* SrPb3Sb2O (space group Imm2): DFT (PBEsol) enthalpy of formation -0.64 eV/atom